Crystal & System & Functional & Remark & d(Hf–N) of the new bond in the product [Å] \\
\hline
a-Si3N4 with 4.3 NH2/nm² and 4.3 NH/nm² & reaction N-H* + HfCl4 → N-HfCl3* + HCl, A = 1.16 nm² per cell & r2SCAN+rVV10 & its edge-sharing tetrahedra may be unusually reactive; one patch of a glass that a learned potential made; the slab has a lower form & 2.05 \\